La6GeSb2Te3 (space group C2/m) / r2SCAN+rVV10 / average QTAIM atomic volume of La 24.5 Å³ / average QTAIM atomic volume of Ge 38.7 Å³ / average QTAIM atomic volume of Sb 43.6 Å³ / average QTAIM atomic volume of Te 43.9 Å³
CaPd5Bi2 (space group Immm) / r²SCAN / average QTAIM atomic volume of Ca 13.0 Å³ / average QTAIM atomic volume of Pd 20.0 Å³ / average QTAIM atomic volume of Bi 24.1 Å³
Ba3Sn4Bi4 (space group Immm) / r2SCAN+rVV10 / average QTAIM atomic volume of Ba 31.2 Å³ / average QTAIM atomic volume of Sn 34.7 Å³ / average QTAIM atomic volume of Bi 41.7 Å³
CuAuAl4 (space group P4/mmm) / r²SCAN / average QTAIM atomic volume of Cu 29.4 Å³ / average QTAIM atomic volume of Au 37.1 Å³ / average QTAIM atomic volume of Al 8.7 Å³
NiPt2Zn3 (space group P-3m1) / r²SCAN / average QTAIM atomic volume of Ni 12.1 Å³ / average QTAIM atomic volume of Pt 18.7 Å³ / average QTAIM atomic volume of Zn 10.3 Å³
Au2NbVS4 (space group P-6m2) / r²SCAN / average QTAIM atomic volume of Au 22.9 Å³ / average QTAIM atomic volume of Nb 13.0 Å³ / average QTAIM atomic volume of V 9.5 Å³ / average QTAIM atomic volume of S 19.2 Å³
Cr6Rh5Pt (space group Immm) / r²SCAN / average QTAIM atomic volume of Cr 10.4 Å³ / average QTAIM atomic volume of Rh 16.7 Å³ / average QTAIM atomic volume of Pt 18.9 Å³
C13H17FO3S (space group P21) / r2SCAN+rVV10 / average QTAIM atomic volume of C 9.4 Å³ / average QTAIM atomic volume of H 6.7 Å³ / average QTAIM atomic volume of O 16.8 Å³ / average QTAIM atomic volume of S 5.5 Å³ / average QTAIM atomic volume of F 16.4 Å³
NbFeAl2 (space group P4/mmm) / r²SCAN / average QTAIM atomic volume of Nb 18.5 Å³ / average QTAIM atomic volume of Fe 20.0 Å³ / average QTAIM atomic volume of Al 9.3 Å³
CuCo2O4 (space group Cm) / r2SCAN+U / average QTAIM atomic volume of Cu 9.1 Å³ / average QTAIM atomic volume of Co 8.0 Å³ / average QTAIM atomic volume of O 10.4 Å³
RbSbSe2 (space group P-1) / r2SCAN+rVV10 / average QTAIM atomic volume of Rb 27.5 Å³ / average QTAIM atomic volume of Sb 28.3 Å³ / average QTAIM atomic volume of Se 37.1 Å³
La12Ni6Zn (space group Im-3) / r²SCAN / average QTAIM atomic volume of La 28.7 Å³ / average QTAIM atomic volume of Ni 22.5 Å³ / average QTAIM atomic volume of Zn 38.5 Å³
Na2InSbSe4 (space group P2/m) / r2SCAN+rVV10 / average QTAIM atomic volume of Na 9.6 Å³ / average QTAIM atomic volume of In 16.9 Å³ / average QTAIM atomic volume of Sb 21.5 Å³ / average QTAIM atomic volume of Se 34.7 Å³
CeAc4N5 (space group I4) / r²SCAN / average QTAIM atomic volume of Ce 19.6 Å³ / average QTAIM atomic volume of Ac 23.6 Å³ / average QTAIM atomic volume of N 18.0 Å³
Cu5RuBr12 (space group C2/m) / r2SCAN+U+rVV10 / average QTAIM atomic volume of Cu 12.1 Å³ / average QTAIM atomic volume of Ru 14.5 Å³ / average QTAIM atomic volume of Br 30.1 Å³
FeW2Cl10 (space group C2/c) / r2SCAN+U+rVV10 / average QTAIM atomic volume of Fe 10.8 Å³ / average QTAIM atomic volume of W 13.2 Å³ / average QTAIM atomic volume of Cl 27.8 Å³